Compound, Space group, Theory, Calculated Eg [eV]
AlB, P-3m1, r2SCAN, 0.00